Simulation summary

formula	symmetry	method	result
C17H11BCl2F2N2O2	P-1	r2SCAN+rVV10	energy above the ground-state hull 299 meV/atom; atomization energy per atom 5.29 eV atom⁻¹; density 1.70 g/cm³
BaNi₃Ag₂	P6/mmm, no. 191	r²SCAN	L* 78; CIELAB a* 2; b* 3; C* (CIELAB color) 4
CaCuAl	Pnma, no. 62	r²SCAN	bare Drude plasma energy 3.63 eV; lowest principal unscreened plasma frequency 3.33 eV; lowest plasmon excitation energy 12.62 eV; localised surface plasmon Q factor (−ε1/ε2) for 633 nm light 0.40; solar absorptivity of the opaque material 36 %; VLT (10 nm film) 22 %
Fe₉Ge	C2/m, no. 12	r²SCAN	iron 3d density of states at the Fermi energy per eV per iron atom 0.38; germanium 4s density of states at the Fermi energy per eV per germanium atom 0.044; germanium 4p density of states at the Fermi energy per eV per germanium atom 0.23
PtVO4	I41md	r²SCAN	site-averaged V spin moment (incl. induced contributions) 1 μB
LaCuSnSe₃	P2₁/m, no. 11	r2SCAN+rVV10	mean net atomic charge of La from Bader analysis 1.78 e; mean net atomic charge of Cu from Bader analysis 0.31 e; mean net atomic charge of Sn from Bader analysis 1.00 e; mean net atomic charge of Se from Bader analysis -1.03 e
Li₅Ni₃Sn₂O₁₀	P1̄, no. 2	r2SCAN+U	magnetic moment per atom 0.25 μB/atom
Sc₄MgCu	P4/mmm, no. 123	r²SCAN	hyperbolic spectral bandwidth Δ(ħω) 0.00 eV; mean interband ε″ (800–2500 nm) 34